Calculated properties

formula; symmetry; theory; remark; volume per atom [Å³/atom]
zinc-blende CSn; -; MACE-MPA-0 (machine-learned potential); -; 16.1
monoclinic AlBBiGa4N4Sb; Cm; DFT-PBEsol; -; 14.7
tetragonal FeK2O4Tl; I-4; PBEsol+U; not the ground state; 17.2
MgBrAt; C2/m; PET-MAD-S 1.6+D3(BJ) (machine-learned potential); -; 31.9
hexagonal BiGa4In; P6/mmm; DFT-PBEsol; -; 21.9
monoclinic CSnTi2; C2/m; DFT (LDA); -; 14.4
SrPb5Te6; P-31m; hybrid DFT (HSE06); -; 35.7
rhombohedral ordered Cd0.2Hg0.4Zn0.4Se; R3m; DFT-PBEsol; -; 26.0
NbW2Mo5; I4/mmm; TM; -; 15.9
triclinic Ag3AuO4; P-1; DFT-PBEsol; doubtful: it relaxed to a cell whose proportions differ from the given one's by over 8%; 14.7
orthorhombic BiMg4O12P2Sb; Amm2; MACE-MPA-0 (machine-learned potential); -; 12.7
cubic H6OsSr2; Fm-3m; r2SCAN+SOC; -; 12.3
cubic IrRhSiZn; F-43m; DFT (r2SCAN); -; 12.9
orthorhombic Ag2AsSe3; Imm2; DFT-PBEsol; -; 24.9
WPt8; I4/mmm; DFT-PBEsol; -; 15.0
CrP2; C2/m; PET-MAD-S 1.6 (machine-learned potential); -; 12.6